Simulation summary

formula; symmetry; system; method; remark; result
IrFe₅; Cmmm; (100) facet, 8.1-Å-thick slab; HISS; doubtful: it includes the strain energy of another functional's geometry; surface energy σ 2.07 J m-2
Co₅Mn; Amm2; -; SevenNet-l3i5 (machine-learned potential); -; formation energy from the elements 0.03 eV atom⁻¹
AlIn₂Sb₃; P1; -; PBEsol; -; "a 4.313 Å; lattice parameter b 4.317 Å; c-axis lattice parameter 8.484 Å"
Hg₂CdSSe₂; Cm; substitutional Cl on the S site, site fraction 1/6; HSE06; -; substitutional energy 0.04 eV
Y₂NO; R3̄m; -; LDA; -; density of electronic states g(E) within roughly 0.4 eV on either side of the Fermi level 0.246 states/eV per atom
Cu₂LiSi; Fm3̄m; (110) facet, 6.0-Å-thick slab; optB88-vdW; -; density of electronic states g(E) within roughly 0.2 eV on either side of the Fermi level 0.398 states/eV per atom
KLiRhF6; P312; -; PBEsol; -; "VRH shear modulus G 12.40 GPa; Hill Young's modulus E_H 32.47 GPa; elastic stiffness constant C11 47.14 GPa; elastic stiffness constant C12 22.09 GPa; elastic stiffness constant C13 19.27 GPa; elastic stiffness constant C33 40.73 GPa"
ZnAu₇; Fm3̄m; substitutional Ag on the Zn site, site fraction 1/4; r²SCAN; -; substitutional energy 0.19 eV
KCuSe; P63/mmc; (11-20) surface, 8.2 Å film; HSE12s; -; computed direct band gap 2.532 eV
ZrTe₂ (zirconium ditelluride); P6₃mc; sheet, 1 monolayer; LDA; -; computed band-gap energy 0.00 eV
FeTeSe; P2/m; substitutional Cl on the Se site, site fraction 1/8; HSEsol; -; "M_tot per cell 1 Bohr magnetons; maximum spin magnetic moment on a single atom 0.746 Bohr magnetons"
YAgS2; C2/m; (100) surface, 13.0 Å film; r²SCAN; -; VBM depth below vacuum 5.16 eV